Calculated properties

crystal & symmetry & system & functional & remark & result \\
\hline
aqueous Si-O scission with H3PO4 as the etching species (SiF3-OSi(OH)3 cluster for SiO2) & - & extra explicit waters: 2, etchant: 1 M, mechanism: associative & PBE0-D3(BJ)/SMD//B3LYP-D4 & this method missed its lab check & ΔG of the reactant complex vs. separated reactants (25 °C) 7.5 kJ/mol; ΔG of TS1 for Si-O bond formation at 25 °C with respect to the separate reactants 14.7 kJ/mol; Gibbs free energy of the first intermediate (adduct) relative to the separated reactants at 25 °C -2.9 kJ/mol; ΔG‡(TS2) with respect to the separated reactants for Si–O bond formation at 25 °C 29.0 kJ/mol; ΔG(separated reactants → adduct Int2) at 25 °C 21.0 kJ/mol; ΔG‡ of TS3 (step with 2 H transfers) with respect to the separated reactants at 25 °C 49.5 kJ/mol \\
hydroxylated α-phase Al2O3(0001) at 15.3 bridging OH per nm² & - & reaction O-InMe2* + H2O → O-InMe(OH)* + CH4 (co-reactant's ligand exchange; following O-H* + InMe3 → O-InMe2* + CH4; the grafted In is bonded to one O and one OH of the surface), simulation cell of area 1.37 nm² & transition-state theory on rev-vdW-DF2//r²SCAN+rVV10 & r2SCAN+rVV10 missed its lab check on barriers & decadic logarithm of the unimolecular rate constant (s⁻¹) for reaction of the adsorbed complex at 300 °C 5.5; decadic logarithm of the unimolecular rate constant (s⁻¹) for reaction of the adsorbed complex at 400 °C 6.7 \\
Nb(CH3)3Cl2* → Nb(CH3)3Cl* + Cl* on the Si-terminated NbSi2(10-12) surface with 6.5 CH3/nm² preadsorbed & - & A = 1.53 nm² & optB88-vdW//rev-vdW-DF2 & the same calculation in rev-vdW-DF2 missed its lab check on clean surfaces' barriers; the barrier may be far too high, as the path may not begin at the reactant's lowest pose; the surface itself rearranges; the layer rearranges into a higher form than its reference, and a lower one may exist; may include a further rebuilding of the surface; no saddle was found on the path & highest energy on the proposed pathway, relative to the vapour-phase reactant 1.29 eV \\
gas-phase protolysis SiCl(CH3)3 + CH3C(O)OH → Si(CH3)3(OC(CH3)(O)) + HCl & - & - & ωB97M-V//ωB97X-D3(BJ) & - & enthalpy of reaction at 298 K 5.2 kJ/mol; ΔGr at 1 bar and 100 °C 13.0 kJ/mol; ΔGr at 1 bar and 200 °C 15.4 kJ/mol; ΔGr at 1 bar and 300 °C 17.8 kJ/mol; ΔGr at 1 bar and 400 °C 20.2 kJ/mol \\
HF2⁻/NH4⁺ etching of the Si-H bond of Si(OH)3-H in water & - & microsolvated by 3 additional H2O, c(preassociated etchant) = 1 mol/L, associative path & ωB97M-V/SMD//B3LYP-D4 & this method missed its lab check & gas-phase electronic contribution to the activation free energy at 25 °C -21.3 kJ/mol; implicit solvation term in ΔG‡ (25 °C) 22.9 kJ/mol; zero-point component ΔE_ZPE of the Gibbs activation energy at 25 °C 5.8 kJ/mol; ΔH_therm contribution to ΔG‡(25 °C) -2.9 kJ/mol; −TΔ‡S (25 °C) 56.5 kJ/mol \\
zirconium disilicide & Cmcm & point defect Sb_Zr & DFT-r2SCAN & - & Bader charge on Sb 0.18 e; Sb magnetic moment 0 μB; defect relaxation volume 13.1 Å3; d_min(Sb-Si) 2.66 Å \\
O vacancy holding one H in amorphous In-Nb oxide (In:Nb = 5:1) & - & q = +1, H–In = 1.80 Å, nearest O at 2.87 Å from H & DFT-r2SCAN & a learned potential made the glass; this method's wavenumbers just missed their lab check & highest-frequency H vibrational mode (harmonic) 1425 cm^-1; Bader charge of H -0.43 e \\
bare Al(111) surface & - & Al atom (in C2H6Al; bonded to 2 C, and to Al of the surface) of the adsorbed product of the step AlMe3 → AlMe2* + Me*, coverage 0.91 × 10¹⁴ cm⁻² & r²SCAN on r²SCAN+rVV10 geometries & the product may have lower forms & ground-state Bader charge of Al 1.61 e; Bader charge on core-ionised Al, counting the hole's positive charge 0.65 e; Bader electrons gained by the adsorbate upon core-hole creation (overestimates the charge transfer) 1.64 \\
4H-carborundum & - & Sc_Si–F_C pair, 4H polytype, charge -1, spin 1/2, on the hexagonal site of Si and the quasi-cubic site of C, about Cs symmetry, nucleus: Si with 3 C at 1.87 to 1.94 Å, 2.84 Å from the atom with the most spin, mean of 2 alike & DD-PBE0 on HSE06 geometries & the isotropic part lacks core polarization & A_iso(²⁹Si) -235 MHz; A_dip(²⁹Si) (A∥ = A_iso + 2A_dip) -25.3 MHz \\
amorphous HfO2 with 6.7 OH per nm² & - & reaction O-AlMe2* + H2O → O-AlMe(OH)* + CH4 (co-reactant's ligand exchange; following O-H* + AlMe3 → O-AlMe2* + CH4; the grafted Al is bonded to one O and one OH of the surface), 1.19 nm² cell & r²SCAN+rVV10 & one patch of a glass that a learned potential made & ΔZPE‡ (transition state minus adsorbed state) -0.01 eV; ZPE correction to the transition state energy, referenced to the separated reactants 0.11 eV; zero-point correction to E_ads before reaction 0.13 eV \\
La/V co-substituted HfO2 (monoclinic, P21/c) with cation fractions of 9.38% and 9.38%, respectively & - & cell and ions relaxed to zero stress, single Hf26La3V3O64 SQS cell & r²SCAN+rVV10 & - & mean net Bader charge of La 2.14 e; mean net Bader charge of Hf 2.72 e; mean net Bader charge of V 2.36 e; mean net Bader charge of O -1.31 e \\
InAl3P4 & P-43m & point defect Sb_In, chemically ordered alloy & DFT-r2SCAN & - & Q_Bader(Sb), q = +2 0.87 e; Q_Bader(Sb), q = +1 0.78 e; Q_Bader(Sb), q = 0 0.74 e; Q_Bader(Sb), q = -1 0.43 e \\
Ga-Zn-O in the amorphous phase (Ga:Zn at. ratio 5:1) & - & O atom (of those within 4 Å) whose 1s level changes most at an O vacancy (charge +2) & r²SCAN with a full core hole & such values missed their lab check; a learned potential made the glass; some sites include a lasting rearrangement of the glass & mean shift of the O K-edge absorption onset for the 6 sites coordinated by 2 Ga and 1 Zn, relative to the same atom in the defect-free structure -0.08 eV; mean O K-edge threshold shift with respect to the defect-free structure at the same site, 20 sites bonded to 3 Ga 0.20 eV; mean shift of the O K-edge absorption onset for the 5 sites coordinated by 3 Ga and 1 Zn, relative to the same atom in the defect-free structure 0.10 eV; mean O K-edge XAS centroid shift over 35 sites, relative to the same atom in the defect-free structure -0.11 eV; O K-edge absorption centroid shift relative to the same atom without the defect, minimum over 35 sites -0.76 eV; shift in the center of gravity of the O K-edge absorption spectrum relative to the same atom in the defect-free structure, highest value among 35 sites 0.67 eV \\
HfZrO4 & P21 & interstitial Co, an ordered alloy & DFT-r2SCAN & a lower state may be missing & no. of unpaired electrons for defect charge +3 0.0; no. of unpaired electrons for defect charge +1 2; no. of unpaired electrons for defect charge 0 1; no. of unpaired electrons for defect charge -1 0.0; no. of unpaired electrons for defect charge -3 0.0; local magnetic moment on the Co atom in charge state +1, within its PAW sphere 1.80 μB \\
pristine TiN(100) surface & - & reaction TiCl4 → TiCl3* + Cl* (dissociative adsorption), surface supercell of 1.16 nm² & r²SCAN+rVV10 & this method missed its lab check on barriers; a structure isn't fully relaxed & activation energy with respect to the adsorbed reactant 1.26 eV; TS energy vs. separated reactants -3.13 eV; backward reaction barrier 0.20 eV \\
Y-doped tetragonal (P42/nmc) HfO2 with Y on 12.5% of cation sites and compensating vacancies on 3.12% of O sites & - & epitaxial constraint: polar phase (111), biaxial strain -2%, orientation of lowest energy for this phase, 1 SQS, Hf28Y4O62 & DFT-r2SCAN & the same calculation in r2SCAN+rVV10 missed its lab check; the tetragonal cell is distorted, and is tetragonal only on average & orientationally averaged static dielectric constant, clamped cell 32.6; out-of-plane static permittivity at fixed strain, fourfold axis about 55° from the film normal 42.2; minimum principal static dielectric constant (clamped, constant strain) 24.6; intermediate principal low-frequency dielectric constant at constant strain, ionic plus electronic 28.8; largest principal static relative permittivity ε^S 44.4 \\
SiO2(101) (α-cristobalite, 4.9 single silanols/nm²) & - & band of the Si-O stretch of OH bonded to Al and Si (one mode per cell) at the reacting site before the step Al-O-H* + Hf(NMe2)4 → Al-O-Hf(NMe2)3* + HNMe2 (earlier: AlMe3 monomer binds at O-H and loses Me as CH4, then H2O replaces the grafted group's Me with OH, releasing CH4 (twice)), simulation cell of 1.6 nm² & r²SCAN+rVV10 & - & mean length of the bonds involved in the stretch 1.690 Å; Cartesian IFC between the bonded atoms in the bond direction 17.6 eV/Å² \\
reaction Rh(acac)(cod)* → Rh(CH3C(O)CHC(CH2)O)(cod)* + H* on Rh(211) precovered with 1.1 acac per nm² & - & 1.78 nm² cell, acac: acetylacetonate, cod: 1,5-cyclooctadiene & r²SCAN+rVV10//rev-vdW-DF2 & the same calculation in rev-vdW-DF2 missed its lab check on clean surfaces' barriers; the slab's lower magnetic state isn't used & forward barrier Ea,fwd, referenced to the adsorbed reactant 0.37 eV; Ea,app (from the gas-phase reactant) -3.83 eV \\
bilayer of ZrSSe (Se-Zr-S from the bottom) on GaSe in AbbA AbC stacking & - & stacking order: bottom → top, anions: uppercase, in-plane lattices: strained to match & r²SCAN+rVV10 & not checked against measurements & stacking energy relative to AbbA BcA 73.81 meV per unit cell; distance from the top atomic plane of the lower layer to the bottom atomic plane of the upper layer 3.810 Å; electrostatic potential offset between vacuum plateaus (top minus bottom) -63.8 mV \\
surface reaction of adsorbed Ti(CH3)Cl3 with adsorbed H, giving adsorbed Ti(CH3)Cl2 and HCl, on Si-terminated C54-TiSi2(111) carrying 17.6 pre-adsorbed H per nm² & - & A = 1.36 nm² & optB88-vdW//rev-vdW-DF2 & the same calculation in rev-vdW-DF2 missed its lab check on clean surfaces' barriers; the surface itself rearranges; the layer rearranges into a higher form than its reference, and a lower one may exist; it may split as it lands; the layer has a lower arrangement that the search missed; the barrier may be far too high, as the path may not begin at the reactant's lowest pose; the search may have missed a lower arrangement of the layer; may include a further rebuilding of the surface & reaction barrier referenced to the separately adsorbed reactants 3.14 eV \\
transition state of the gas-phase protolysis SiCl(CH3)2(N(CH3)2) + HCl → SiCl2(CH3)(N(CH3)2) + CH4 & - & on the singlet surface & ωB97X-D3(BJ) & - & length of the developing hydrogen–carbon bond 1.22 Å; MBO(H···C) for the bond being formed 0.56 \\
the gas-phase protolysis SiCl2(OCH3)2 + CH3OH → SiCl(OCH3)3 + HCl & - & - & r²SCAN-D4//ωB97X-D3(BJ) & - & enthalpy of reaction at 298 K -21.7 kJ/mol \\
tantalum trialuminide & I4/mmm & D0₂₂ structure, equibiaxial tension in (110), normal direction relaxed & RPBE & not checked against measurements; in r2SCAN an instability sets in before the peak & ideal biaxial strength (first maximum of the true stress) 22.5 GPa; biaxial ε_eng at σ_peak 18 % \\
a 3-atom Pd cluster on Si(111), with one CH3 on each top Si atom & - & lowest form found, unreacted with the surface & rev-vdW-DF2 & the same calculation in r2SCAN+rVV10 missed its lab check; may include a change of the surface itself; an atom lies within the surface; includes the cost of raising sunken adatoms to the surface; includes a change of depth between the clusters; rests on an intact structure that is metastable against reacting with the surface & detachment energy of one atom to an isolated adatom -4.17 eV \\
Be-doped m-HfO2 (P21/c), 3.12 cat% Be, with 1.56% compensating O vacancies & - & epitaxial constraint: polar phase (111), biaxial strain +2%, orientation of lowest energy for this phase, 1 SQS, Hf31BeO63 & DFT-r2SCAN & not checked against measurements & relative energy (polar Pca2_1 film = 0) -19.5 meV per formula unit \\
zinc blende aluminium arsenide & F-43m & point defect Te_As, lowest-energy structure taken separately for each charge & DFT-HSE06 & not checked against measurements & variation in defect formation energy with Fermi level at the top of the valence band, charge state +1, isotropic volume change of -1.5% 81 meV; variation in defect formation energy with Fermi level at the top of the valence band, charge state +1, isotropic volume change of +1.5% -78 meV; ΔE_form (-2% biaxial strain, (001) plane, q = +1, EF at VBM) 185 meV; ΔE_form (+2% biaxial strain, (001) plane, q = +1, EF at VBM) 15 meV; formation energy change ΔE_form at the VBM for defect charge +1 (uniaxial stress ∥ [110], -1% strain) 88 meV; formation energy change ΔE_form at the VBM for defect charge +1 (uniaxial stress ∥ [110], +1% strain) 4 meV \\
indium(III) phosphide & F-43m & ordered alloy with As substituting for 1 of 8 P atoms, neutral In8P7As supercell, space group F-43m & DFT-r2SCAN & good to about 1 Å³ & volume change per As atom relative to the pure host 5.1 Å3 \\
a-In–Ga–Zn–O with cation ratio In:Ga:Zn = 5:1:6 & - & In atom (with a share of the trapped electrons; neighbours O at 2.10, 2.29 and 2.31 Å; nearest metal In at 3.26 Å; 1.68 Å from the defect) at an O vacancy with one H 3.2 Å away (charge -1; as H on metal; the missing O was bonded to 1 In, 1 Ga and 1 Zn; the metals nearest to the vacant site are In at 1.7 Å, In at 2.0 Å, In at 2.3 Å, Zn at 2.3 Å and Zn at 3.7 Å) & DFT-r2SCAN & a learned potential made the glass; the structure isn't a minimum in HSE06; metals trap two of the electrons, and in HSE06 such forms are almost never as stable as charge +1 & ns(defect) − ns(no defect) within the same atom's sphere 0.14 \\
hafnon (hafnium orthosilicate) & - & H_i–Si_Hf pair, lowest-energy structure taken separately for each charge & DFT-HSE06 & not checked against measurements & variation in defect formation energy with Fermi level at the top of the valence band, charge state +1, isotropic volume change of -1.5% -124 meV; variation in defect formation energy with Fermi level at the top of the valence band, charge state +1, isotropic volume change of +1.5% 97 meV; ΔE_form (-2% biaxial strain, (001) plane, q = +1, EF at VBM) -644 meV; ΔE_form (+2% biaxial strain, (001) plane, q = +1, EF at VBM) 468 meV; formation energy at -1% strain under [100] uniaxial stress relative to the unstrained crystal, charge state +1, energetically most favourable orientation, Fermi level at the valence band maximum -220 meV; formation energy at +1% strain under [100] uniaxial stress relative to the unstrained crystal, charge state +1, energetically most favourable orientation, Fermi level at the valence band maximum 39 meV \\
aqueous [Ga(C9H6NO)(H2O)4]²⁺ & - & octahedral, singlet, ligand bound by 1 phenolic O and 1 ring N; ligand, in any protonation state: 8-hydroxyquinolinate & B3LYP-D4/C-PCM with no outer waters & - & O–H bond length of the H with the most positive partial charge 0.974 Å; E_ZPE 608.6 kJ/mol; co-ordination number of the gallium centre 6 \\
rhodium monosilicide & Pnma & point defect W_Rh, element-rich limits at μi = μi(pure element) or where a vacancy formation energy reaches zero, other compounds neglected & DFT-r2SCAN & not checked against measurements & defect formation energy of dissolved W, Rh-rich chemical potentials, bulk W reference 2.55 eV; defect formation energy of dissolved W, Si-rich chemical potentials, bulk W reference 0.85 eV \\
amorphous InGaZnO4 with 6.9 OH/nm² & - & reaction O-H* + O-SiH2(NEt2)* → (O)2SiH2* + HNEt2 (later ligand exchange; following O-H* + SiH2(NEt2)2 → O-SiH2(NEt2)* + HNEt2; the grafted Si is bonded to one O of the surface), surface supercell of 1.16 nm² & r²SCAN+rVV10 & this method missed its lab check on barriers; may be largely strain; one patch of a glass that a learned potential made; the path ends above the lowest product, and the step's own rise may be far lower & ΔE‡_overall, largest rise from any state to a subsequent one, desorption step included 1.61 eV \\